Simulation summary

Crystal  Space group  Method  G-modulus [GPa]  Modulus of elasticity [GPa]
Cr₂Ga₃O₁₂Y₃  Ia3̄d  r2SCAN+U  89  228
MoSi₃Tc₄  C2/m  DFT (r2SCAN)  103  274
schafarzikite-type NiO₄Sb₂  -  r2SCAN+U  22  59
BeCoFeTa  F4̄3m  DFT (r2SCAN)  133  336
B₄Co₇Zn  Amm2  DFT (r2SCAN)  121  312
AgLi₇Mg₆Pd₆Sn₇  R3  r2SCAN+rVV10  39  101
CuLiO₂  P6₃/m  r2SCAN+U  14  37
GaS₃Sc  Cc  DFT (r2SCAN)  14  36
GeLa₂O₈SiTl₂  P2₁  DFT (r2SCAN)  45  118
InSc₃Te₆  R3  DFT (r2SCAN)  21  55
Al₂Mg  Fd3̄m  DFT (r2SCAN)  33  85
Cu₂NaO₃  Pmmn  DFT (r2SCAN)  24  62